YAgGe [#189]
functional: DFT-PBEsol
calculated bandgap energy: 0.00 eV

titanium orthosilicate [#216], started as I-4
functional: SevenNet-0 (machine-learned potential)
energy relative to the F4̄3m phase: 0.00 meV atom⁻¹

Co₃NiSiPb [#156], -1.5% uniaxial strain along [0001]
functional: DFT-PBEsol
calculated bandgap energy: 0.00 eV

AlPO4 [P21], -3% biaxial strain in the (010) plane
functional: PBE+D4
calculated bandgap energy: 5.51 eV
experimental value: unstrained AlPO4 (phase not stated): optical gap 8.1 eV

rocksalt lanthanum phosphide, -1.5% biaxial strain in the (001) plane
functional: DFT-r2SCAN
remark: doubtful
near-Fermi-level density of states (DOS, window half-width ≈ 0.2 eV): 0.076 states/eV per atom

Ag₂I₃ [#167], at 1.5 GPa
functional: DFT-PBEsol
near-Fermi-level density of states (DOS, window half-width ≈ 0.2 eV): 0.942 states/eV per atom

LiAgSe [P21], +0.5% biaxial strain in the (001) plane
functional: DFT-PBEsol
cell length a: 4.126 Å
b-axis lattice constant: 7.905 Å
lattice constant c: 6.716 Å
density: 5.878 g/cc
⟨dNN⟩: 2.636 Å
minimum distance from Li to its nearest neighbors: 2.601 Å

SrZn₂Sb₂ [#164], +1.5% uniaxial strain along [11-20]
functional: DFT-PBEsol
E_strained − E_unstrained: 1.210 meV atom⁻¹
stress along the uniaxial loading direction (positive for tension): 1.086 GPa

Ge2SSe, sheet, +1% biaxial strain in its plane
functional: DFT-r2SCAN
remark: doubtful: it relaxed to a cell whose proportions differ from the given one's by over 8%; without LO-TO splitting
highest-frequency Γ mode without LO–TO splitting: 344 cm-1

PdNiGeSi [#25], at 3 GPa
functional: DFT-PBE
maximum first-shell bond length around palladium: 2.837 Å
volumetric strain: -2.069 %

PdCd₂ [#140]
functional: DFT-PBEsol
volume: 19.2 A^3/atom

PdAuSn8 [C222], -2.25% biaxial strain in the (001) plane, other dimensions held
functional: DFT-PBEsol
remark: doubtful
E_strained − E_unstrained: 14.10 meV atom⁻¹